First-principles data

Crystal & Case & Theory & Remark & Result \\
\hline
amorphous InGaZnO4 of low density (5.24 g/cm³) & Zn atom (bonded to 4 O; 2.77 Å from the defect) at interstitial H (charge -1; as a hydroxyl; nearest metals In at 2.5 Å, In at 2.7 Å, Zn at 2.8 Å, In at 2.8 Å and In at 3.1 Å) & HSE06 on r2SCAN geometries & such values missed their lab check; a learned potential made the glass; metals trap two of the electrons, and in HSE06 such forms are almost never as stable as charge +1; includes a lasting rearrangement of the glass; the sign means little, as η is near 1 & ⁶⁷Zn quadrupolar coupling constant C_Q -27.1 MHz \\
amorphous In-Ga-Zn oxide (In:Ga:Zn = 3:1:2) & Zn atom (bonded to 4 O; 3.64 Å from the defect) at interstitial H (charge -1; as H on metal; nearest metals In at 1.7 Å, Ga at 1.9 Å, Zn at 2.9 Å, Ga at 3.0 Å and Ga at 3.2 Å) & r2SCAN meta-GGA & such values missed their lab check; a learned potential made the glass; usually not the lowest form at this charge & ⁶⁷Zn quadrupolar coupling constant C_Q 16.9 MHz; asymmetry parameter η of the electric field gradient tensor 0.71 \\